DFT results

Within r2SCAN+U, VBrF2 (P4/mmm) is found to have a total magnetic moment per atom of 0.00 Bohr magnetons per atom.
Within DFT (r2SCAN), Co4Mn4Al3SiP4N16 (P-4) is found to have a largest atom-resolved magnetic moment of 3.80 μB, a J_s of 0.32 T, an absolute DOS spin polarization at E_F of 100 % and a FM stabilisation energy against the most favourable competing order of -219 meV per magnetic atom.
Within DFT (r2SCAN), NbMn6Al6Si8 (C2) is found to have a bulk modulus K of 121 GPa.
Li22PdTe12 (P-4m2) (double counting: fixed, bands: r2scan, kelvin: 600) was studied in r2SCAN+DMFT at 600 K with a fixed double counting, paramagnetic, where its paramagnetic DMFT band gap equals 0.0 eV, its effective mass enhancement from dynamical mean-field theory equals 1.10, its Sommerfeld coefficient γ per formula unit from DMFT equals 7.0 mJ/(mol K²), its largest long-time local moment (z component, paramagnetic DMFT) equals 0.10 μB and its maximum root-mean-square z component of the instantaneous local moment in DMFT equals 0.79 μB.